Calculated properties

Within r2SCAN, BaSrBi2O6 [P21] is found to have a quadrupole coupling size (Sr) of 35.6 MHz and a highest NQR line (Sr) of 5.93 MHz.